First-principles data

## Fe3Al4Ti9N16 [P3m1]
DFT-r2SCAN results
density: 4.85 g/cm³
energy above competing phases: 43 meV/atom
cohesive energy: 6.10 eV/atom
states at Fermi level: 0.27 per eV per atom

## Ti4NbCN4 [P6_3mc]
r2SCAN with the coupling to phonons results
Sommerfeld coefficient γ in r2SCAN: 19.64 mJ/(mol K²)

## CuAu-ordered GaAlAs2 [P-4m2], (100) surface
DFT-r2SCAN results
surface energy: 0.79 J/m2

## Si2B11As [Cm]
r2SCAN+rVV10 results
density: 3.02 g/cm³
cohesive energy: 6.00 eV/atom

## LiSm3SiSe4S3 [P6_3]
DFT-HSE06 results
remark: 4f levels left out
calculated least direct gap: 2.50 eV

## Tl2SnTeS2 [Pnma], temperature: 300
Boltzmann equation in r2SCAN+rVV10 results
mean width of the phonons, as a share of their frequency, at 300 K by the Boltzmann equation in r2SCAN: 8.13 %

## CuB3S4 [C2/m]
DFT-r2SCAN results
net magnetic moment: 0.00 μB/atom

## TiW7 [P4/mmm], (312) surface
DFT-r2SCAN results
surface energy: 3.66 J/m2

## RbKPdP2 [Cmc2_1]
r2SCAN+rVV10 results
net magnetic moment: 0.00 μB/atom

## La3Bi2Te3 [P4/nmm]
DFT-PBEsol results
shear modulus: 29 GPa
Young's modulus: 74 GPa

## Cu5HgSn2Te4Se4 [P2]
DFT-r2SCAN results
formation energy: -0.25 eV/atom

## WMoO2S2 [Pmc2_1], (100) surface
r2SCAN+rVV10 results
work function: 5.60 eV

## Cs2RbAg2GaS4 [P2_1/c], temperature: 300
r2SCAN+rVV10 results
lattice thermal conductivity along c at 300 K by the Boltzmann equation in r2SCAN: 0.24 W/(m K)

## In3Te [R-3m], (10-11) surface
r2SCAN+rVV10 results
surface energy: 0.54 J/m2

## Sc2Os3Al [P6_3/mmc], (10-11) surface
DFT-r2SCAN results
surface energy: 2.23 J/m2

## TlHf2P3O12 [R-3c], temperature: 300
Boltzmann equation in PET-MAD, on a structure that the potential relaxed and DFT didn't results
share of the lattice thermal conductivity that is tunnelling between modes at 300 K by the Boltzmann equation in a learned potential: 51.11 %
share of the heat-carrying phonons' scattering that is by four-phonon collisions at 300 K by the Boltzmann equation in a learned potential: 24.3 %
free path beyond which half of the heat is carried at 300 K by the Boltzmann equation in a learned potential: 1.6 nm
lattice thermal conductivity along a at 300 K by the Boltzmann equation in a learned potential: 0.96 W/(m K)
lattice thermal conductivity along b at 300 K by the Boltzmann equation in a learned potential: 0.96 W/(m K)
lattice thermal conductivity along c at 300 K by the Boltzmann equation in a learned potential: 1.02 W/(m K)

## YZnGa2 [Cmcm]
DFT-r2SCAN results
density: 6.42 g/cm³
energy above competing phases: 26 meV/atom
cohesive energy: 3.41 eV/atom
states at Fermi level: 0.28 per eV per atom

## TiW2Tc [Pmma]
DFT-r2SCAN results
volume: 15.4 Å³/atom

## GaAl3As4 [P-43m], (310) surface
DFT-r2SCAN results
surface energy: 1.05 J/m2

## LiNd2O3 [Immm]
DFT-r2SCAN results
volume: 13.4 Å³/atom

## BeSnP2 [P-4m2]
DFT-HSE06 results
least vertical distance from the electrons' band to the next, near its edge, in HSE06, up to 5 eV: 0.66 eV

## Li2BeSnTe4 [I-42m]
r2SCAN+rVV10 results
volume: 28.8 Å³/atom

## CrN [P63/mmc]
DFT-r2SCAN results
net magnetic moment: 0.00 μB/atom

## SiP4SeCl2 [P2_1/c]
DFT-r2SCAN results
electronic permittivity by r2SCAN: 5.62